First-principles data

1. In2SbAs (space group Cm), R3m order: MS2 total-energy difference E − E(ordered Cm) 12.52 meV atom⁻¹